Computed values

| formula | space group | functional | result |
|---|---|---|---|
| Fe5O10Sr2 | P1 | r2SCAN meta-GGA | calculated density 5.25 g/cc; energy relative to competing phases 61 meV/atom; cohesive energy 5.25 eV per atom; electronic DOS g(E_F) 0.04 per eV per atom |
| Ca(OH)Cl·5H2O | C2 | r2SCAN meta-GGA | calculated density 1.95 g/cc; energy relative to competing phases 34 meV/atom; cohesive energy 3.71 eV per atom |